Compound; System; Theory; Mean distance to the closest neighbouring atom [angstrom]; Geometric slab thickness excluding atomic radii [angstrom]; Minimum atomic pair distance r_min [angstrom]
orthorhombic nickel germanide(0 0 1) surface; 8.6 Å thick film; PBEsol; 2.332; 7.483; 2.321